Computed values

DFT-HSE06 gives orthorhombic Sc3Se2S (No. 71) (uniaxially strained by +1% along [001]) a density of states within about 0.2 eV of the Fermi level of 0.398 states/eV per atom, an energy relative to the unstrained cell of 0.613 meV/atom and a uniaxial stress, positive in tension of 0.964 GPa.

DFT-PBEsol predicts that monoclinic MnPdNi10 (No. 12) (remark: without LO-TO splitting) has a top optical phonon of 305 cm⁻¹.